First-principles data

Crystal & Space group & Functional & Remark & Result \\
\hline
In2Sn3S7 & P21/m, no. 11 & r2SCAN+SOC & The undoped crystal's own electrons and holes change the coefficient by 10 μV/K or more up to 10¹⁸ per cm³ at 600 K and up to 10¹⁹ at 900 K, and the second set's often at heavier doping and lower temperature too. Those values hang on the gap, and on giving electrons and holes the same relaxation time. r2SCAN usually makes a gap too narrow. HSE06 gives these bands a gap of 1.02 eV & undoped Seebeck coefficient at 600 K in the density-of-states scattering model 35 μV/K; undoped Seebeck coefficient at 900 K in the density-of-states scattering model 82 μV/K \\
BaYCuSeS2 & Cmcm, no. 63 & r2SCAN+SOC & - & undoped Seebeck coefficient at 900 K in the density-of-states scattering model -641 μV/K \\
BaPtGe & P213, no. 198 & r2SCAN+SOC & The undoped crystal's own electrons and holes change the coefficient by 10 μV/K or more up to 10²¹ per cm³ at 300 K, up to 10²¹ at 600 K and up to 10²¹ at 900 K, and the second set's often at heavier doping and lower temperature too. Those values hang on the overlap, and on giving electrons and holes the same relaxation time. HSE06 gives these bands no gap & undoped Seebeck coefficient at room temperature in the density-of-states scattering model -8 μV/K; undoped Seebeck coefficient at 600 K in the density-of-states scattering model -15 μV/K; undoped Seebeck coefficient at 900 K in the density-of-states scattering model -21 μV/K \\
Ba2Sn & Pnma, no. 62 & HSE06+SOC & - & undoped Seebeck coefficient at room temperature in the density-of-states scattering model -332 μV/K; undoped Seebeck coefficient at 600 K in the density-of-states scattering model -203 μV/K; undoped Seebeck coefficient at 900 K in the density-of-states scattering model -172 μV/K \\
Ba6Te5Se & C2/m, no. 12 & r2SCAN+SOC & - & undoped Seebeck coefficient at 900 K in the density-of-states scattering model -469 μV/K \\
Hg2CdSeS2 & Cmc21, no. 36 & r2SCAN+SOC & The undoped crystal's own electrons and holes change the coefficient by 10 μV/K or more up to 10¹⁹ per cm³ at 600 K and up to 10²⁰ at 900 K, and the second set's often at heavier doping and lower temperature too. Those values, of which some even have their sign reversed, hang on the gap, and on giving electrons and holes the same relaxation time. r2SCAN usually makes a gap too narrow. HSE06 gives these bands a gap of 0.79 eV & undoped Seebeck coefficient at room temperature in the density-of-states scattering model -397 μV/K; undoped Seebeck coefficient at 600 K in the density-of-states scattering model -172 μV/K; undoped Seebeck coefficient at 900 K in the density-of-states scattering model -111 μV/K \\
NaCu2NbS4 & Ama2, no. 40 & r2SCAN+SOC & - & undoped Seebeck coefficient at 900 K in the density-of-states scattering model -164 μV/K \\
Sb3AsS6 & Pmc21, no. 26 & r2SCAN+SOC & The undoped crystal's own electrons and holes change the coefficient by 10 μV/K or more up to 10¹⁸ per cm³ at 900 K, and the second set's often at heavier doping and lower temperature too. Those values hang on the gap, and on giving electrons and holes the same relaxation time. r2SCAN usually makes a gap too narrow. HSE06 gives these bands a gap of 1.42 eV & undoped Seebeck coefficient at 600 K in the density-of-states scattering model -849 μV/K; undoped Seebeck coefficient at 900 K in the density-of-states scattering model -575 μV/K \\
coccinite (HgI2) & - & HSE06+SOC & - & undoped Seebeck coefficient at 900 K in the density-of-states scattering model -945 μV/K \\
SrAg2Ge2 & I4/mmm, no. 139 & r2SCAN+SOC & The undoped crystal's own electrons and holes change the coefficient by 10 μV/K or more up to 10²⁰ per cm³ at 300 K, up to 10²¹ at 600 K and up to 10²¹ at 900 K, and the second set's often at heavier doping and lower temperature too. Those values hang on the overlap, and on giving electrons and holes the same relaxation time. r2SCAN can close a real gap & undoped Seebeck coefficient at room temperature in the density-of-states scattering model -1 μV/K; undoped Seebeck coefficient at 600 K in the density-of-states scattering model -3 μV/K; undoped Seebeck coefficient at 900 K in the density-of-states scattering model -3 μV/K \\
emplectite BiCuS2 & - & r2SCAN+SOC & The undoped crystal's own electrons and holes change the coefficient by 10 μV/K or more up to 10¹⁹ per cm³ at 600 K and up to 10²⁰ at 900 K, and the second set's often at heavier doping and lower temperature too. Those values, of which some even have their sign reversed, hang on the gap, and on giving electrons and holes the same relaxation time. r2SCAN usually makes a gap too narrow. HSE06 gives these bands a gap of 1.07 eV & undoped Seebeck coefficient at room temperature in the density-of-states scattering model -863 μV/K; undoped Seebeck coefficient at 600 K in the density-of-states scattering model -381 μV/K; undoped Seebeck coefficient at 900 K in the density-of-states scattering model -237 μV/K \\
ordered Mg0.5Hg0.5Te & Pmn21, no. 31 & r2SCAN+SOC & The undoped crystal's own electrons and holes change the coefficient by 10 μV/K or more up to 10¹⁸ per cm³ at 900 K, and the second set's often at heavier doping and lower temperature too. Those values hang on the gap, and on giving electrons and holes the same relaxation time. r2SCAN usually makes a gap too narrow. HSE06 gives these bands a gap of 1.14 eV & undoped Seebeck coefficient at 600 K in the density-of-states scattering model -697 μV/K; undoped Seebeck coefficient at 900 K in the density-of-states scattering model -462 μV/K \\
CuInHfS4 & Imma, no. 74 & r2SCAN+SOC & The undoped crystal's own electrons and holes change the coefficient by 10 μV/K or more up to 10¹⁸ per cm³ at 600 K and up to 10¹⁹ at 900 K, and the second set's often at heavier doping and lower temperature too. Those values, of which some even have their sign reversed, hang on the gap, and on giving electrons and holes the same relaxation time. r2SCAN usually makes a gap too narrow. HSE06 gives these bands a gap of 1.29 eV & undoped Seebeck coefficient at room temperature in the density-of-states scattering model -842 μV/K; undoped Seebeck coefficient at 600 K in the density-of-states scattering model -460 μV/K; undoped Seebeck coefficient at 900 K in the density-of-states scattering model -308 μV/K \\
SrAgSeF & P4/nmm, no. 129 & r2SCAN+SOC & - & undoped Seebeck coefficient at 900 K in the density-of-states scattering model -814 μV/K \\
Te & R-3, no. 148 & HSE06+SOC & - & undoped Seebeck coefficient at 600 K in the density-of-states scattering model -191 μV/K; undoped Seebeck coefficient at 900 K in the density-of-states scattering model -68 μV/K \\
YBiO4 & P2/c, no. 13 & r2SCAN+SOC & The undoped crystal's own electrons and holes change the coefficient by 10 μV/K or more up to 10¹⁸ per cm³ at 900 K, and the second set's often at heavier doping and lower temperature too. Those values hang on the gap, and on giving electrons and holes the same relaxation time. r2SCAN usually makes a gap too narrow. HSE06 gives these bands a gap of 2.20 eV & undoped Seebeck coefficient at 900 K in the density-of-states scattering model -663 μV/K \\
AgCdInS3 & Cm, no. 8 & r2SCAN+SOC & The undoped crystal's own electrons and holes change the coefficient by 10 μV/K or more up to 10¹⁸ per cm³ at 600 K and up to 10¹⁹ at 900 K, and the second set's often at heavier doping and lower temperature too. Those values, of which some even have their sign reversed, hang on the gap, and on giving electrons and holes the same relaxation time. r2SCAN usually makes a gap too narrow. HSE06 gives these bands a gap of 1.25 eV & undoped Seebeck coefficient at 600 K in the density-of-states scattering model -472 μV/K; undoped Seebeck coefficient at 900 K in the density-of-states scattering model -311 μV/K \\
monoclinic ZnAs2 & - & HSE06+SOC & - & undoped Seebeck coefficient at 600 K in the density-of-states scattering model -681 μV/K; undoped Seebeck coefficient at 900 K in the density-of-states scattering model -425 μV/K \\
Ba2Zn2Sb2O & P63/mmc, no. 194 & HSE06+SOC & - & undoped Seebeck coefficient at 600 K in the density-of-states scattering model 534 μV/K; undoped Seebeck coefficient at 900 K in the density-of-states scattering model 304 μV/K \\
LiBeAs & P4/nmm & r2SCAN+SOC & - & undoped Seebeck coefficient at 900 K in the density-of-states scattering model -414 μV/K \\
Cu2WSe4 & P-42m, no. 111 & r2SCAN+SOC & The undoped crystal's own electrons and holes change the coefficient by 10 μV/K or more up to 10¹⁸ per cm³ at 900 K, and the second set's often at heavier doping and lower temperature too. Those values hang on the gap, and on giving electrons and holes the same relaxation time. r2SCAN usually makes a gap too narrow. HSE06 gives these bands a gap of 1.59 eV & undoped Seebeck coefficient at 600 K in the density-of-states scattering model -164 μV/K; undoped Seebeck coefficient at 900 K in the density-of-states scattering model -140 μV/K \\
AuInSnS3 & Cmcm, no. 63 & r2SCAN+SOC & The undoped crystal's own electrons and holes change the coefficient by 10 μV/K or more up to 10¹⁸ per cm³ at 900 K, and the second set's often at heavier doping and lower temperature too. Those values hang on the gap, and on giving electrons and holes the same relaxation time. r2SCAN usually makes a gap too narrow. HSE06 gives these bands a gap of 1.26 eV & undoped Seebeck coefficient at 600 K in the density-of-states scattering model 301 μV/K; undoped Seebeck coefficient at 900 K in the density-of-states scattering model 220 μV/K \\
InS & R3m & r2SCAN+SOC & - & undoped Seebeck coefficient at 900 K in the density-of-states scattering model -671 μV/K \\
CsCu2Sc3Te6 & C2/m & HSE06+SOC & - & undoped Seebeck coefficient at room temperature in the density-of-states scattering model 745 μV/K; undoped Seebeck coefficient at 600 K in the density-of-states scattering model 391 μV/K; undoped Seebeck coefficient at 900 K in the density-of-states scattering model 264 μV/K \\